{"compound": "CoNiSi4", "space_group": "R-3m", "system": "+2% biaxial strain in the (0001) plane, other dimensions held", "method": "LDA (VWN)", "density of states within about 0.2 eV of the Fermi energy [states/eV per atom]": 0.204}
{"compound": "Co4Al3Fe", "space_group": "P4/mmm", "method": "GGA-PBE", "density of states within about 0.2 eV of the Fermi energy [states/eV per atom]": 0.388, "degree of spin polarisation around E_F [%]": 53.74, "max. atomic spin moment m_s [μB]": 2.791}
{"compound": "NdZn2Si2", "space_group": "I4/mmm", "system": "at 4 GPa", "method": "DFT-LDA", "density of states within about 0.2 eV of the Fermi energy [states/eV per atom]": 2.529, "degree of spin polarisation around E_F [%]": 82.26, "max. atomic spin moment m_s [μB]": 3.264}
{"compound": "TiAl3-type Ni3Ta", "method": "GGA-PBEsol", "density of states within about 0.2 eV of the Fermi energy [states/eV per atom]": 0.370, "⟨v_F⟩ [10⁵ m/s]": 4.424}